Simulation summary

Crystal & Symmetry & Case & Method & Remark & Result \\
\hline
splitting of surface-bound H$_{2}$O$_{2}$ into surface-bound OOH and one hydrogen adatom on iridium (111) precovered with methylcyclopentadienyl at an areal density of 1.9 nm⁻² & - & 1.61 nm² cell & rev-vdW-DF2 & this method missed its lab check on clean surfaces' barriers & barrier height from the adsorbed reactant to the transition state 0.40 eV \\
amorphous Ga-Zn oxide (Ga:Zn = 1:1) & - & O atom (bonded to 2 Ga and 2 Zn; 2.80 Å from the defect) at an O vacancy holding one H (charge -1; as H on metal; the missing O was bonded to 2 Ga and 2 Zn; nearest metals Ga at 1.7 Å, Zn at 2.1 Å, Ga at 2.3 Å, Zn at 2.4 Å and Zn at 2.8 Å) & r2SCAN & not checked against measurements; a learned potential made the glass; it may ionize in a larger cell; metals trap two of the electrons; without the cell's charged background, about 0.2 eV higher per unit of positive charge; with the core hole its sign may differ & initial-state O 1s core-level binding energy shift relative to the O average in the defect-free film 0.18 eV; initial-state oxygen 1s core-electron binding energy minus that of the same atom without the defect 0.05 eV \\
monoclinic ZrO2 & P21/c & Al on Zr's site next to Si on Zr's site, charge -1, atom: Al with 6 O at 1.86 to 2.00 Å, part of the defect & HSE06 ΔSCF on r2SCAN geometries & such values missed their lab check, which had only other elements & Al 2p core-level binding energy shift relative to substitutional Al on the Zr site in charge state -1 -0.21 eV \\
the reaction AlCl2* + CuI* → AlCl2I* + Cu* on Al/Cu-terminated η2-CuAl(001) (axes b < c < a) & - & - & RPBE//rev-vdW-DF2 & this method puts whole depositions too far uphill & reaction energy E$_{rxn}$, non-interacting separate adsorbates 0.20 eV \\
m-HfO$_{2}$ & - & Mg$_{\mathrm{Hf}}$–S$_{\mathrm{O}}$, charge 0, on the O site with 3 Hf at 2.04 to 2.14 Å, atom: S with 1 O at 1.70 Å, 3 Hf at 2.50 to 2.65 Å and 1 Mg at 2.66 Å, part of the defect & r2SCAN & - & net Bader charge on S in the ground state -0.13 e \\
amorphous In-Ga-Zn-O (In:Ga:Zn = 2:1:2) & - & Ga atom (bonded to 4 O; 2.76 Å from the defect) at interstitial H (charge +1; as a hydroxyl; nearest metals Zn at 2.4 Å, Zn at 2.4 Å, In at 2.5 Å, In at 2.6 Å and Ga at 2.7 Å) & LAK on r2SCAN geometries & such values missed their lab check; a learned potential made the glass; the sign means little, as η is near 1 & nuclear quadrupole coupling constant C_Q of ⁷¹Ga -14.8 MHz \\
orthorhombic Si$_{2}$CN$_{4}$ & Aea2 & Be$_{\mathrm{C}}$ center & HSE06 & the host's gap may be too narrow & transition level (4+/3+) above E$_{v}$ 0.73 eV; transition level (4+/3+) below E$_{c}$ 5.05 eV; acceptor level (0/-) above E$_{v}$ 2.14 eV; acceptor level (0/-) below E$_{c}$ 3.64 eV; double acceptor level (-/2-) above E$_{v}$ 2.94 eV; double acceptor level (-/2-) below E$_{c}$ 2.84 eV \\
monoclinic (P21/c) ZrO2 with La on 6.25% of the cation sites and Ta on 6.25% of the cation sites & - & clamped to the polar phase's (001) plane at 0% biaxial strain, in its own lowest orientation, one quasi-random Zr28La2Ta2O64 cell & PBEsol & not checked against measurements & energy difference from the polar Pca2_1 film, E − E$_{film}$(Pca2_1) -29.3 meV per formula unit \\
the aqueous reaction H2O2 + SiH3(OH) → H2O + SiH2(OH)2 & - & undissociated molecules at 1 mol/L in pure water, no explicit solvent & DLPNO-CCSD(T)/CBS//B3LYP-D4 plus ωB97M-V/SMD solvation & checked against only a few measurements & Gibbs free energy of reaction at 25 °C -453.6 kJ mol⁻¹ \\
amorphous In-Ga oxide (In:Ga = 2:1) & - & O atom (neighbours Ga at 1.86 Å (which has 4 O), Ga at 2.08 Å (4 O), In at 2.13 Å (5 O), In at 2.47 Å (6 O); 2.46 Å from the defect) at an O vacancy (charge 0; the missing O was bonded to 1 In and 2 Ga; nearest metals In at 1.8 Å, Ga at 1.8 Å, Ga at 2.7 Å, Ga at 3.0 Å and In at 3.6 Å) & r2SCAN ΔSCF & not checked against measurements; a learned potential made the glass; the structure isn't a minimum in HSE06; it may ionize in a larger cell & O 1s core-level binding energy shift relative to the O average in the defect-free film 0.32 eV \\
cubic BAs & F$\bar{4}$3m & Bi$_{\mathrm{B}}$ center & r2SCAN with HSE06 band edges & - & E$_{ZPL}$ (hole capture, initial charge 0) 1.13 eV \\
MoO$_{2}$Cl + GeH$_{3}$Cl abstraction channel of the gas-phase MoO$_{2}$Cl$_{2}$ + GeH$_{3}$ reaction & - & - & PBE0-D3(BJ)//ωB97X-D3(BJ) & the same calculation in ωB97M-V missed its lab check on transition metals' reaction enthalpies & Δ$_{r}$H(298 K) 6.7 kJ mol⁻¹ \\
Bi/Sc co-doped CaTiO$_{3}$ perovskite (4 Bi replacing Ca and 4 Sc replacing Ti per 8 f.u.) & - & one quasi-random cell, stress-free, space group Cc, pseudocubic axes a ≤ b ≤ c & r2SCAN+rVV10 & not checked against measurements; the perovskite cell's tilts and polarity may come from its cation order; includes local shifts around the defects & average polar displacement of Ti along a 0.100 Å; average b-axis polar displacement of titanium atoms 0.100 Å; mean Ti polar displacement along the c axis 0.134 Å \\
gaseous TiF4(thf) & - & name: tetrafluoro(tetrahydrofuran)titanium & G0W0@ωB97X-D3(BJ)//ωB97X-D3(BJ) & not checked against measurements & electron binding energy of occupied level 1, numbered downward from the highest with degenerate levels taken together 11.6 eV; electron binding energy of occupied level 2, numbered downward from the highest with degenerate levels taken together 12.9 eV; electron binding energy of occupied level 3, numbered downward from the highest with degenerate levels taken together 13.3 eV; electron binding energy of occupied level 4, numbered downward from the highest with degenerate levels taken together 13.5 eV; electron binding energy of occupied level 5, numbered downward from the highest with degenerate levels taken together 14.1 eV; electron binding energy of occupied level 6, numbered downward from the highest with degenerate levels taken together 14.5 eV \\
m-phase ZrO$_{2}$ (P21/c) containing magnesium at 6.25% and niobium at 12.5% of all cations & - & stress-free, one quasi-random Zr26Nb4Mg2O64 cell & LDA & not checked against measurements & energy relative to the polar orthorhombic Pca2_1 phase -50.8 meV per formula unit \\
Si$_{0.5}$Ge$_{0.5}$(100)-(2×1) with the dangling bond of every dimer atom saturated by one H & - & Ti atom (in Cl3Ti; bonded to 3 Cl, and to Si of the surface) of the adsorbed product of the step Si-H* + TiCl4 → Si-TiCl3* + HCl, coverage 0.82 per nm² & r2SCAN ΔSCF on r2SCAN+rVV10 geometries & not checked against measurements; one random arrangement of the alloy; the product may have lower forms; less sure, as electrons probably drifted into a level that the hole pulls down; less sure for a transition metal in a compound & ΔBE(Ti 2p3/2) vs. gas-phase TiCl$_{4}$ (reference Ti bonded to 4 Cl) -4.08 eV; Ti 2p3/2 core-level shift minus its initial-state part, relative to Ti bonded to 4 Cl in gas-phase TiCl$_{4}$ -2.92 eV \\
amorphous In-Ga-Zn oxide (In:Ga:Zn = 1:4:1) & - & In atom (bonded to 5 O; 3.39 Å from the defect) at an O vacancy holding two H (charge 0; as two H on metals; the missing O was bonded to 1 In, 1 Ga and 1 Zn; nearest metals Zn at 2.1 Å, Ga at 2.2 Å, In at 2.6 Å, Ga at 2.8 Å and Zn at 3.1 Å) & HSE06 on r2SCAN geometries & such values missed their lab check, which had only other elements; a learned potential made the glass & ¹¹⁵In quadrupole coupling C_Q (eQV_zz/h) 332 MHz \\
hafnon (HfSiO$_{4}$) & - & Ti$_{\mathrm{Hf}}$–V$_{\mathrm{O}}$, charge +1, spin 1/2, about Cs symmetry, nucleus: Ti with 7 O at 2.02 to 2.50 Å, part of the defect and with the most spin & DD-PBE0 on HSE06 geometries & not checked against measurements & C$_{Q}$(⁴⁷Ti) -36.5 MHz \\
LaAlO$_{3}$ (amorphous) & - & reaction Al-O + H2 → Al-H + H-O of one molecule with one Al-O bond, at one 1.78 Å bond picked as typical, with the attacked Al bonded to 4 O, and the leaving O to 2 Al and 1 La at angles of 114° and 122° to the bond & transition-state theory on r2SCAN+rVV10 & not checked against measurements; a learned potential made the glass; other bonds change too; may be several orders of magnitude too high; the search is unsure in glasses with a metal; includes the molecule's move from another atom, where it may react more easily; no tunnelling or back reaction & lg k at 25 °C (rate constant k in s⁻¹, reactant molecule already beside the bond) -21.8 \\
otherwise uncovered Si(001)-2×1 surface, one P atom buried just below the reacting site & - & reaction SiH2Cl* → SiHCl* + H* (decomposition of an adsorbed fragment; the group's H moves to a surface Si atom that is three or more bonds from its site, and its Si atom bonds to a surface Si atom that is two bonds from its site) at the two atoms of one dimer (Si-SiH2Cl and Si-Cl), 2.36 nm² cell & transition-state theory on r2SCAN+rVV10 & this method missed its lab check on barriers; a bare dimer is flat rather than buckled in some state; a spin crossing wasn't calculated; its electronic state is in doubt; the reference surface relaxed to a lower form & log10 of the rate coefficient for crossing the barrier, in s⁻¹, at 400 °C 6.8; log10 of the rate coefficient for crossing the barrier, in s⁻¹, at 600 °C 8.2 \\
orthorhombic TiSi & Pnma & B$_{\mathrm{i}}$–V$_{\mathrm{Ti}}$ & RPBE + defect scattering theory & not checked against measurements; only the initial slope, as a whole at.% may add far less; only metastable, as the same atoms are lower as a pair & isotropic average of the dilute-limit defect resistivity per at.% 58.0 μΩ cm per at.% \\
cubic Al$_{3}$GaP$_{4}$ & P$\bar{4}$3m & Ru$_{\mathrm{Al}}$ center, an ordered alloy & r2SCAN with HSE06 band edges & - & E$_{ZPL}$ (hole capture, initial charge 0) 1.16 eV; E$_{rel}$ (h⁺ capture at q = 0) 0.20 eV; mean phonon energy of the q → q + 1 hole-capture transition with q = 0 37 meV; lower limit on the Huang–Rhys factor for hole capture by a center of charge 0 5.5; classical barrier for nonradiative hole capture in charge state 0 1.14 eV; full width at half maximum of the emission band at 300 K for hole capture at charge 0 0.26 eV \\
NiSi(010) surface step SiH$_{3}$F(ad) → SiH$_{2}$F(ad) + H(ad) (Ni/Si-terminated, cell edges b < a < c) & - & - & r2SCAN+rVV10//rev-vdW-DF2 & the same calculation in rev-vdW-DF2 missed its lab check; the barrier may be too low, as DFT didn't follow the whole path & barrier height from the adsorbed reactant to the transition state 0.19 eV; TS energy vs. gas-phase reactant -0.92 eV \\
free-standing (11$\bar{2}$0) film of 7 cation layers cut from hexagonal (P-3m1) La$_{2}$O$_{3}$ & - & indexed on a 3.9 × 3.9 × 6.1 Å cell, bare & r2SCAN on r2SCAN+rVV10 geometries & not checked against measurements & surface energy per unit area (mean of both faces) 1.1 J m-2; energy relative to bulk hexagonal (P-3m1) phase 415.3 meV per cation; magnitude of the vacuum-level step across the film 0.01 eV \\